Calculated properties

With HSE06@PBE, we obtain for MgZnSe2 [P3m1] (+2.25% uniaxial strain along [11-20]) a calculated minimum direct band gap of 2.394 eV.
With PET-OMat-S+D3(BJ) (machine-learned potential), we obtain for the tungsten molybdenum sulfide WMoS₄ [P6̄m2] a lowest zone-centre optic mode frequency (negative when imaginary) of 25.58 cm-1.
Calculations on the strontium hafnium titanium oxide Sr₂HfTiO₆ [I4/m] with GGA-PBEsol yield a lattice parameter a of 5.610 Å, a c of 8.067 Å, a crystal density of 6.508 g/cc, an average distance from each atom to its closest neighbor of 2.099 Å, a shortest O–neighbor distance in the first coordination shell of 1.961 Å and a d_max from O to its first coordination shell of 2.068 Å.
Calculations on Cd₂SeTe [P3m1] with r2SCAN+rVV10 yield an enthalpy of formation of -0.60 eV per atom.
Calculations on Ta₁₀Ge₃Si₃ [Fmm2] (+2% uniaxial strain along [100]) with WC yield a D(E) averaged from about 0.4 eV below to about 0.4 eV above EF of 0.380 states/eV per atom.
Calculations on CdZn₃S₂Te₂ [P4̄m2] (+1.6% biaxial strain in the (001) plane) with GGA-PBE yield a hole effective mass (harmonic mean over directions) of 0.220 mₑ, a strain energy Es of 2.146 meV atom⁻¹ and a mean in-plane normal stress in the tension-positive convention of 0.979 GPa.
With LDA, we obtain for Mg₃SeTe₂ [Imm2] (+3% uniaxial strain along [100]) a strain energy Es of 2.954 meV atom⁻¹ and a stress along the uniaxial loading direction (positive for tension) of 1.050 GPa.
With rev-vdW-DF2, we obtain for TaNbSeSTe₂ [P3m1] (at 2 GPa) a cell volume per atom of 22.8 Å3/atom.
With GGA-PBEsol, we obtain for Cd₅SSe₄ [R3m] (+2% biaxial strain in the (001) plane) a strain energy Es of 5.483 meV atom⁻¹ and a mean in-plane normal stress in the tension-positive convention of 1.716 GPa.
With PBEsol+U, we obtain for rhombohedral barium titanate (remark: doubtful) a ΔE (vs. Pm3̄m phase) of 0.02 meV atom⁻¹.
Calculations on In2GaSb3 [I-4m2] with GGA-PBEsol (remark: without LO-TO splitting) yield an ω_max(Γ) of 199 cm-1.
Calculations on Pb2SnTiO6 [P4/mmm] with mBJ yield a calculated bandgap energy of 2.90 eV.
Calculations on In₄P₃As [R3m] (+1% biaxial strain in the (0001) plane) with GGA-PBEsol yield a strain along the (0001) plane normal of -0.596 %.
With LDA, we obtain for the chromium tungsten molybdenum nitride Cr₂WMoN₄ [P3m1] (+2.4% biaxial strain in the (0001) plane, other dimensions held) a calculated bandgap energy of 0.00 eV.
With LDA, we obtain for the scandium cadmium carbide ScCd₃C [Pm3̄m] an enthalpy of formation of 0.78 eV per atom.
With GGA-PBE, we obtain for Ge₂CSe₆ [C222] a crystal density of 3.754 g/cc, an average distance from each atom to its closest neighbor of 2.197 Å, a lattice parameter a of 6.501 Å, a b-axis length of 12.33 Å, a c of 6.966 Å and an average distance from the Se site to its first coordination shell of 2.219 Å.